formula  symmetry  system  method  remark  result
RuAl2  I4/mmm  at 600 K  DFT (r2SCAN)  -  frequency below which heat is carried in 100 nm grains (50%) 156 cm-1; frequency below which heat is carried in 100 nm grains (90%) 323 cm-1
Nb2GaC MAX phase  #194  -  DFT (r2SCAN)  -  phonon energy below which half of the resistivity at 77 K lies 15 meV
Ti3GaN  #63  -  DFT (r2SCAN)  -  electron phonon coupling lambda 0.37; three lowest branches share of lambda 16 %; superconducting temperature 0.27 K; superconducting temperature anisotropic 0.32 K; superconducting temperature by McMillan's formula 0.31 K; superconducting temperature by Allen and Dynes formula 0.31 K
orthorhombic Cu2ZnGeS4  -  -  r2SCAN+SOC  The undoped crystal's own electrons and holes change the coefficient by 10 μV/K or more up to 10¹⁸ per cm³ at 900 K, and the second set's often at heavier doping and lower temperature too. Those values hang on the gap, and on giving electrons and holes the same relaxation time. r2SCAN usually makes a gap too narrow. HSE06 gives these bands a gap of 1.77 eV  undoped conductivity over relaxation time (a, 600 K) 0.00080 ×10¹⁸ per Ω m s; undoped conductivity over relaxation time (a, 900 K) 0.029 ×10¹⁸ per Ω m s; undoped conductivity over relaxation time (b, 600 K) 0.00047 ×10¹⁸ per Ω m s; undoped conductivity over relaxation time (b, 900 K) 0.015 ×10¹⁸ per Ω m s; undoped conductivity over relaxation time (c, 600 K) 0.00060 ×10¹⁸ per Ω m s; undoped conductivity over relaxation time (c, 900 K) 0.019 ×10¹⁸ per Ω m s
LiLa2FeO6  #148  at T = 300 K  r2SCAN+U  -  lattice thermal conductivity within one 100 nm grain (a) 1.9 W/(m K); lattice thermal conductivity within one 100 nm grain (b) 1.9 W/(m K); lattice thermal conductivity within one 100 nm grain (c) 2.7 W/(m K)
scottyite (BaCu2Si2O7)  -  at T = 600 K  DFT (r2SCAN)  -  frequency below which heat is carried in 100 nm grains (50%) 68 cm-1; frequency below which heat is carried in 100 nm grains (90%) 322 cm-1
Na2LiIrO4  P2/m  -  DFT (r2SCAN)  -  mean phonon frequency (Na) 227 cm-1; mean phonon frequency (Li) 327 cm-1; mean phonon frequency (Ir) 194 cm-1; mean phonon frequency (O) 446 cm-1
Sc2O2Te  #139  n-type carriers  HSE06+SOC  -  Seebeck coefficient at 300 K (doping 1e+18 per cm³) -592 μV/K; Seebeck coefficient at 300 K (doping 1e+19 per cm³) -393 μV/K; Seebeck coefficient at 300 K (doping 1e+20 per cm³) -196 μV/K; Seebeck coefficient at 300 K (doping 1e+21 per cm³) -37 μV/K
FeAl2  Fddd  at 600 K  DFT (r2SCAN)  -  lattice thermal conductivity 7.4 W/(m K); isotopically pure lattice thermal conductivity 7.4 W/(m K); lattice thermal conductivity in 100 nm grains 6.3 W/(m K); lattice thermal diffusivity 2.4 mm²/s; isochoric heat capacity 3.05 MJ/(m³ K); heat capacity weighted anharmonic linewidth percent of frequency 1.8
BaAu2O4  #88  -  r2SCAN+SOC  The holes are so heavy that they may hop rather than move in bands, which the calculation assumes  undoped conductivity over relaxation time (a, 900 K) 0.00015 ×10¹⁸ per Ω m s; undoped conductivity over relaxation time (c, 900 K) 0.00027 ×10¹⁸ per Ω m s
Mg3Nb2O8  #64  -  DFT (r2SCAN)  -  mean on site force constant (Mg) 159 N/m; mean on site force constant (Nb) 727 N/m; mean on site force constant (O) 240 N/m
Sb2AsSe2  #12  at T = 600 K  r2SCAN+rVV10  -  median free path (heat carriers) 11 nm; median speed (heat carriers) 1.7 km/s; median lifetime (heat carriers) 6.6 ps
Cs3Cu2Br5  #62  -  r2SCAN+rVV10  -  rms displacement at 298 K (Br, a) 0.185 Å; rms displacement at 298 K (Br, b) 0.184 Å; rms displacement at 298 K (Br, c) 0.180 Å
CrGeNbO6  #102  -  r2SCAN+U and HSE06  -  largest longitudinal e 0.98 C/m²; largest longitudinal d 3.7 pC/N; largest shear d 8.6 pC/N; size of hydrostatic d 1.9 pC/N; largest longitudinal g 18.9 mV m/N; largest thickness coupling k2 1.4 %
InAlP2  #122  -  DFT (r2SCAN)  -  band edge's slope at 300 K (conduction edge at a fixed lattice) -0.21 meV/K; band edge's zero point shift (conduction edge at a fixed lattice) -38 meV; band edge's shift at 300 K (conduction edge at a fixed lattice) -81 meV
MnSnO4  #65  -  r2SCAN+U and PBEsol+U  -  electronic permittivity 7.32; ionic permittivity 9.81; refractive index 2.71; birefringence 0.456; reflectance below the gap 0.212; electronic polarisability 10.4 Å³ per formula unit